Calculated properties

silicon (100) surface, initially bare with p(2×2) buckled dimers, with 3.4 × 10¹⁴ Cl atoms/cm² adsorbed, removal of one surface atom as SiCl(g), 1.18 nm² surface cell / r2SCAN+rVV10 (remark: not checked against measurements; an upper bound) / removal energy (at the easiest site found, with any ligands taken from the surface): 5.96 eV